FeIn (Pm-3m, no. 221) was studied in RPA@PBEsol (remark: doubtful: it includes the strain energy of another functional's geometry), where its formation energy equals 0.23 eV/atom.
KO6ScZr2 (Imm2, no. 44) was studied in SevenNet-0 (machine-learned potential), where its formation energy equals -3.09 eV/atom.
Ca4RuIr3Ga2Si2 (Fmm2) was studied in PET-MAD-S 1.6 (machine-learned potential), where its formation energy equals -0.72 eV/atom.
Within HSE, Ti2ZnZr3 (P4/mmm, no. 123) is found to have a formation energy of -0.02 eV/atom.
CdCrSn (P4/nmm, no. 129) was studied in LDA (remark: doubtful: it includes the strain energy of another functional's geometry), where its formation energy equals 0.32 eV/atom.
BaGa2Mg4Sn (P4/mmm, no. 123) was studied in PET-OMAD-S (machine-learned potential), where its formation energy equals -0.29 eV/atom.
Au4O3 (I4_1/amd, no. 141) was studied in GGA-PBEsol, where its formation energy equals 0.11 eV/atom.
Within r²SCAN, Ge5Si3W4 (Imm2, no. 44) is found to have a formation energy of -0.01 eV/atom.